| compound | case | method | remark | quadrupole coupling C_Q of ¹⁷O [MHz] |
|---|---|---|---|---|
| non-crystalline InGaZnO4 | O atom (bonded to 1 In and 2 Ga; 2.55 Å from the defect) at an O vacancy holding one H (charge -1; as H on metal; the missing O was bonded to 3 In and 1 Ga; nearest metals In at 1.6 Å, In at 1.8 Å, In at 2.2 Å, Zn at 3.5 Å and Ga at 3.6 Å) | HSE06 on r2SCAN geometries | such values missed their lab check; a learned potential made the glass; metals trap two of the electrons, and in HSE06 such forms are almost never as stable as charge +1; the sign means little, as η is near 1 | 5.04 |